Calculated properties

Task: estimate the HSE06 (partly with r²SCAN force constants) + T-matrix and Boltzmann transport result for Pb on C's site in 4H-SiC [P63mc] (4H polytype, hexagonal (h) C site, neutral, averaged over directions) (remark: the same calculation in r2SCAN missed its lab check; rough, as it's largely extrapolated to long waves; from a small supercell, whose images affect the defect strongly).
Answer: lattice thermal conductivity at 300 K for a defect concentration of 1 × 10²¹ cm⁻³ 32.1 W/m·K